Q: What does r2SCAN meta-GGA give for WMoCaSrO8 [I-4] (remark: doubtful: it includes the strain energy of another functional's geometry)?
A: The alloy formation enthalpy from the I-4 parent compounds SrCaW2O8 and SrCaMo2O8 is -0.541 meV/atom.